First-principles data

Compound	Case	Method	Remark	Quadrupole coupling C_Q of ¹⁷O [MHz]
InGaZnO4 (amorphous)	O atom (bonded to 2 Ga and 1 Zn; 2.67 Å from the defect) at interstitial H (charge -1; as H on metal; nearest metals Ga at 1.8 Å, In at 2.0 Å, Ga at 2.9 Å, In at 2.9 Å and In at 3.0 Å)	LAK on r²SCAN geometries	such values missed their lab check; a learned potential made the glass; usually not the lowest form at this charge	3.70